alpha-B (R-3m), (0001) plane strained biaxially by -1.2%
functional: HISS
calculated minimum direct band gap: 2.415 eV
experiment: B (amorphous): smallest direct gap 1.38 eV (film, from spectral dependence of imaginary permittivity, optical constants)